Computed values

tetragonal CrGeSbO6(201) surface (space group #113); r²SCAN+U; ionisation energy: 6.3 eV
orthorhombic Cr3BO6 (space group #62); DFT-r2SCAN (remark: the magnetic order is undecided); magnetic moment: 0.0 μ_B/atom
tetragonal ordered MgGe0.5Si0.5N2 (space group #121); DFT-r2SCAN; magnetic moment: 0.0 μ_B/atom
monoclinic Co3As2O8 (space group #14); r²SCAN+U; volume: 12 A^3/atom
orthorhombic GaCo2YC (space group #63); DFT-r2SCAN; formation energy: -0.3 eV per atom
monoclinic Hf2Ag3F14 (space group #12); DFT-r2SCAN; formation energy: -2.8 eV per atom
Ga2Hf5N3 (space group R-3m), (10-11) surface; DFT-r2SCAN; surface energy: 1.9 J/m2
orthorhombic CrRbF5 (space group #26); r²SCAN+U; magnetic moment: 0.0 μ_B/atom
cubic VNi3Te4 (space group #215); DFT-r2SCAN; volume: 23 A^3/atom
orthorhombic Mo2MgO5 (space group #63); DFT-r2SCAN; shear modulus: 55 GPa; E: 147 GPa
monoclinic TiHf2N2(101) surface (space group #12); DFT-r2SCAN; surface energy: 2.0 J/m2
cubic AlSc3O6(111) surface (space group #206); DFT-r2SCAN; ionisation energy: 6.4 eV